{"formula": "magnesium hexafluorozirconate", "sg": "#149", "xc": "r2SCAN+U, scaled to measurement", "Mn²⁺ emission energy (r2SCAN+U) [eV]": 2.11}